Simulation summary

## Cd1 S1 Se1 Sn1, atomically thin sheet
HSE06 hybrid DFT results
computed band gap: 1.03 eV

## ordered Hf0.75Zr0.25Se2 [No. 12], P-3m1 order
PBE+D3(BJ) results
relative energy E_rel (reference: C2/m ordering): 0.061 meV/atom